DFT results

At the detailed balance with unit sticking on rev-vdW-DF2 level, SiH₃F on (110)-oriented tetragonal MoSi₂ with a mixed Mo/Si terminating layer (remark: this method missed its lab check on binding energies) shows a log10 k_des (s⁻¹) at 200 °C of 1.9, a log10 k_des (s⁻¹) at 300 °C of 4.3 and a log10 k_des (s⁻¹) at 400 °C of 6.1.
According to detailed balance with unit sticking on optB88-vdW//rev-vdW-DF2, Al(N(CH₃)₂)2F* on Al-terminated Al₃Ti(110) (remark: the same calculation in rev-vdW-DF2 missed its lab check on binding energies) has a log10 k_des (s⁻¹) at 200 °C of -9.8, a log10 k_des (s⁻¹) at 300 °C of -4.6 and a log10 k_des (s⁻¹) at 400 °C of -1.0.
At the detailed balance with unit sticking on optB88-vdW//rev-vdW-DF2 level, AlH(CH3)Br adsorbed on Al-terminated γ-TiAl(110) (remark: the same calculation in rev-vdW-DF2 missed its lab check on binding energies; some starts fell apart, so it may be short-lived) shows a log10 k_des (s⁻¹) at 200 °C of -0.9, a log10 k_des (s⁻¹) at 300 °C of 2.3 and a log10 k_des (s⁻¹) at 400 °C of 4.5.
At the detailed balance with unit sticking on optB88-vdW//rev-vdW-DF2 level, surface-bound C₂H₆ on silicon-terminated CoSi₂(111) (remark: the same calculation in rev-vdW-DF2 missed its lab check on binding energies) shows a log10 k_des (s⁻¹) at 200 °C of 11.5, a log10 k_des (s⁻¹) at 300 °C of 11.7 and a log10 k_des (s⁻¹) at 400 °C of 11.9.